{"compound": "a free-standing (101) film of 6 cation layers cut from tetragonal (P42/nmc) ZrO2", "system": "indexed on a 3.6 × 3.6 × 5.2 Å cell, bare, doped with 1 Si for Zr per 45 Å² cell, dopants in the second cation layer", "method": "r2SCAN on r2SCAN+rVV10 geometries", "remark": "not checked against measurements", "solution energy (taking up α-cristobalite and giving off monoclinic ZrO2) [eV per Si]": 0.789, "change on doping in the vacuum-level step (face near the dopants minus far face) [eV]": 0.13}